First-principles data

- FeCl2 in C2/m, under biaxial strain of +3% in the (001) plane, other dimensions fixed: rev-vdW-DF2 (remark: not the ground state) highest spin magnetic moment among all atomic sites 3.467 μB, strain energy 9.202 meV per atom, mean biaxial stress (tension positive) 2.507 GPa; vs experiment: unstrained FeCl2 (hexagonal, R-3m): ordered moment = 4.4 μB (for Fe, neutron diffraction)